Computed values

Task: estimate the DFT (PBE) result for orthorhombic Rh3AgB4 [Pmm2, No. 25] (+1.5% uniaxial strain along [001]).
Answer: density of states within about 0.2 eV of the Fermi level 0.625 states/eV per atom

Task: estimate the DFT (PBEsol) result for a two-dimensional crystal of HfTiS6 (+1% biaxial strain in its plane).
Answer: mean electron mass 0.57 electron masses

Task: estimate the MACE-MPA-0+D3(BJ) (machine-learned potential) result for rhombohedral LuGa2AlO6 [R3, No. 146].
Answer: shear modulus (Hill average) 84.69 GPa, Young's modulus (Hill average) 220.9 GPa, elastic constant C11 339.8 GPa, elastic constant C12 163.1 GPa, elastic constant C13 109.1 GPa and elastic constant C33 273.4 GPa

Q: What does TPSS give for Nb2CrFe [P4/mmm]?
A: The density of states within about 0.2 eV of the Fermi level is 0.645 states/eV per atom, the mean Fermi velocity is 3.152 10⁵ m/s, the spin polarisation near the Fermi level is 20.91 % and the largest spin moment on one atom is 0.746 μB.

Q: What does vdW-DF give for gamma-lithium beryllium silicate (-1.5% biaxial strain in the (001) plane, other dimensions held)?
A: The theoretical smallest direct gap is 6.279 eV.

Q: What does PET-OMAD-S (machine-learned potential) give for tetragonal InGa3B2P6 [P-4m2, No. 115]?
A: The elastic constant C44 is 61.23 GPa, the Poisson's ratio (Hill average) is 0.266, the Vickers hardness (empirical estimate) is 8.197 GPa, the longitudinal speed of sound in a polycrystal is 6.386 km/s, the transverse speed of sound in a polycrystal is 3.607 km/s and the elastic Debye temperature is 458.9 K.

Task: estimate the SevenNet-0 (machine-learned potential) result for rhombohedral CuSbOS [R3m, No. 160] (at 2 GPa).
Answer: lowest optical phonon at the zone centre (negative if imaginary) 49.52 cm⁻¹

Q: What does DFT (PBEsol) give for cubic BaTiO3 [Pm-3m]?
A: The shear modulus (Hill average) is 116.5 GPa, the Young's modulus (Hill average) is 287.1 GPa, the elastic constant C11 is 314.7 GPa, the elastic constant C12 is 110.5 GPa and the elastic constant C44 is 127.2 GPa.
When it is measured, the Young's modulus is 120 GPa (cubic, ceramic, above Tc), the C11 is 214 GPa (cubic), the C12 is 140 GPa (cubic) and the C44 is 119 GPa (cubic). When BaTiO3 (tetragonal, P4mm) is measured, the shear modulus is 67 GPa (293 K, polycrystal average from single-crystal data).